DFT results

Q: What does HSE06 give for MnBeTe2 (space group Cm, no. 8) (remark: not the ground state)?
A: The volume is 27 A^3/atom.

Task: estimate the HSEsol result for Ti3Au4 (space group I4/mmm, no. 139).
Answer: computed E_g 0.0 eV

Task: estimate the optB88-vdW result for the (11-20) surface of Nb2VWC3 (space group R3m) (6.1 Å film).
Answer: DOS within ~0.2 eV of E_F 0.566 states/eV per atom

Q: What does WC give for a KNaPdSe2(1 1 0) slab (space group Cmc2_1, no. 36) (7.1 Å film)?
A: The computed E_g is 0.5 eV.

Q: What does HSE06 give for Y3Ru2Zn (space group P4/mmm)?
A: The DOS within ~0.2 eV of E_F is 0.532 states/eV per atom.

Task: estimate the HSE06 result for La4PdNi (space group P4/mcc) (remark: doubtful: it includes the strain energy of another functional's geometry).
Answer: ΔE_f -0.3 eV/atom

Q: What does r2SCAN give for the point defect Va_Se^{0} (site 2 of 9) in Hf4TaSSe9 (space group P1, no. 1) (30-atom cell, from the pure elements) (remark: doubtful: it includes the strain energy of another functional's geometry)?
A: The E_form is 3.5 eV.

Q: What does vdW-DF give for a fluorite-type HgF2(1 1 0) slab (21.5 Å film)?
A: The electron affinity is 6.1 eV.